Crystal	Symmetry	Case	Theory	Remark	Result
silicon	Fd-3m	ordered substitutional alloy with Sn occupying 1/32 of the Si sites, neutral Si31Sn supercell, space group I-43m, uniaxial tension along [111], all other stress components relaxed	r²SCAN	not checked against measurements; earlier instabilities weren't tested	theoretical tensile strength, taken at the first true-stress peak 20.4 GPa; engineering tensile strain at peak stress 17.5 %; change in ideal tensile strength relative to the pure host -4.5 %
aluminum nitride	P63mc	ordered substitutional alloy with Ga occupying 1/2 of the Al sites, WZ structure, P3m1 AlGaN2 cell, charge state q = 0, Ga substituted on whole (0001) planes, tension ∥ [0001], other σ_ij = 0	RPBE	not checked against measurements; earlier instabilities weren't tested	theoretical tensile strength, taken at the first true-stress peak 30.4 GPa; engineering tensile strain at peak stress 13.5 %; change in ideal tensile strength relative to the pure host -14.5 %
Si3N4	P63/m	β-Si3N4-type structure, in tension along [2-1-13], other stresses relaxed	RPBE	the same calculation in r2SCAN missed its lab check	theoretical tensile strength, taken at the first true-stress peak 42.7 GPa
GaAs	F-43m	in tension along [111], other stresses relaxed	r²SCAN	this method missed its lab check	theoretical tensile strength, taken at the first true-stress peak 13.1 GPa; ideal strength normalized by Young's modulus 0.094
titanium disilicide	Fddd	C54-type structure, setting with b < a < c, [001] tensile loading, remaining stresses relaxed to zero	RPBE	the same calculation in r2SCAN missed its lab check; in r2SCAN an instability sets in before the peak	theoretical tensile strength, taken at the first true-stress peak 28.0 GPa
Al	Fm-3m	in tension along [111], other stresses relaxed	PBEsol	the same calculation in r2SCAN missed its lab check; in r2SCAN an instability sets in before the peak	theoretical tensile strength, taken at the first true-stress peak 11.8 GPa
gallium nitride	P63mc	ordered substitutional alloy with Al occupying 1/2 of the Ga sites, WZ structure, P3m1 GaAlN2 cell, charge state q = 0, Al substituted on whole (0001) planes, tension ∥ [0001], other σ_ij = 0	r²SCAN	not checked against measurements; earlier instabilities weren't tested	theoretical tensile strength, taken at the first true-stress peak 38.1 GPa; engineering tensile strain at peak stress 15 %; change in ideal tensile strength relative to the pure host 10.3 %
interstitial O at the Σ9 (114)[1-10] symmetric tilt grain boundary in bcc W	-	one O atom per 0.21 nm² of boundary, pulled along its normal at 0 K with the lateral lattice held, 34-site bicrystal 4.5 Å across at its narrowest with boundaries 13 Å apart	PBEsol	not checked against measurements; a rearranged structure's, as its atoms slid first; usually a few % past an instability	ideal tensile strength (maximum normal stress) 29.5 GPa
aluminum oxide	R-3c	corundum phase, under uniaxial tensile stress in the [10-1-1] direction	r²SCAN	this method missed its lab check	theoretical tensile strength, taken at the first true-stress peak 20.6 GPa; ideal strength normalized by Young's modulus 0.053
interstitial O at the Σ5 (210)[001] symmetric tilt grain boundary in fcc Cu	-	one O atom per 0.14 nm² of boundary, pulled along its normal at 0 K with the lateral lattice held, 30-site bicrystal 3.6 Å across at its narrowest with boundaries 12 Å apart	r²SCAN	not checked against measurements; a rearranged structure's, as it gave way in part first, so it may depend much on the loading steps; usually a few % past an instability	ideal tensile strength (maximum normal stress) 12.0 GPa